compound  system  theory  remark  result
elementary step MoO₂Cl₂* → MoOCl₂* + O* on Si-covered Mo(321) with 5.4 preadsorbed Si atoms per nm²  in-plane cell area 1.11 nm²  harmonic transition-state theory on rev-vdW-DF2  this method missed its lab check on clean surfaces' barriers; may be too fast, as any rise to the separated fragments isn't counted  log10 of the reactive sticking coefficient at 300 °C 0.0
(CH₃)₂NNH₂(a) → CH₃N(CH₂)NH₂(a) + H(a) on Ru(0001) precovered with 0.6 p-cymene/nm²  1.59 nm² cell, cymene: p-cymene  harmonic transition-state theory on r2SCAN+rVV10//rev-vdW-DF2  the same calculation in rev-vdW-DF2 missed its lab check on clean surfaces' barriers; any barrier to entering the layer is left out; may be too fast, as any rise to the separated fragments isn't counted  log10 of the reactive sticking coefficient at 300 °C, neglecting site blocking by the layer 0.0
reaction Rh(EtCp)(cod)* → Rh(cyclo[CH2CH2CHCHCH2CHCHCH])(EtCp)* + H* on Rh(111) precovered with 5.7 NH per nm²  1.57 nm² cell, cod: 1,5-cyclooctadiene  harmonic transition-state theory on optB88-vdW//rev-vdW-DF2  the same calculation in rev-vdW-DF2 missed its lab check on clean surfaces' barriers; any barrier to entering the layer is left out; may be too fast, as any rise to the separated fragments isn't counted  log10 of the reactive sticking coefficient at 300 °C, neglecting site blocking by the layer -4.2
elementary step CF₃CHO* → CF₃CO* + H* on N-covered Ir(111) with 3.9 preadsorbed N atoms per nm²  in-plane cell area 1.03 nm²  harmonic transition-state theory on RPBE//rev-vdW-DF2  any barrier to entering the layer is left out  log10 of the reactive sticking coefficient at 300 °C, neglecting site blocking by the layer -9.6